Computed values

Task: estimate the r²SCAN result for Gd2I2Si (R-3m, No. 166).
Answer: incompressibility 18 GPa

Task: estimate the r2SCAN+U result for GeO9V3 (P4/ncc, No. 130).
Answer: incompressibility 19 GPa

Q: What does r²SCAN give for CrB-type ZrAl (Cmcm)?
A: The incompressibility is 115 GPa.

Task: estimate the r2SCAN+rVV10 result for SrZrGe2O7 (P21/c).
Answer: incompressibility 89 GPa

Task: estimate the r2SCAN+rVV10 result for Bi4HgSe7 (C2/m, No. 12).
Answer: incompressibility 38 GPa

Q: What does r2SCAN+rVV10 give for Ra11Sb10 (Immm)?
A: The incompressibility is 29 GPa.

Task: estimate the r2SCAN+rVV10 result for ordered Hg0.2Cd0.8Se (P3m1, No. 156).
Answer: incompressibility 54 GPa

Task: estimate the r2SCAN+rVV10 result for PRb3S4 (Pnma, No. 62).
Answer: incompressibility 21 GPa

Task: estimate the r²SCAN result for CoFeSi2 (P2_1, No. 4).
Answer: incompressibility 233 GPa

Task: estimate the r2SCAN+rVV10 result for I2Se2V (C2/m, No. 12).
Answer: incompressibility 20 GPa

Task: estimate the r²SCAN result for CeGe4Rh6 (P-6m2, No. 187).
Answer: incompressibility 189 GPa

Task: estimate the r2SCAN+rVV10 result for BiLiYb (Pnma, No. 62).
Answer: incompressibility 38 GPa